Simulation summary

At the PBEsol level, monoclinic Li6NbO8Ta (space group Pm, monoclinic) shows a polycrystalline transverse sound velocity of 2.330 km/s and a Debye temperature (elastic) of 347.9 K.
At the PET-OMat-S (machine-learned potential) level, monoclinic AsBa4Cd2P3 (space group Cm, monoclinic) shows a polycrystalline transverse sound velocity of 1.750 km/s and a Debye temperature (elastic) of 184.0 K.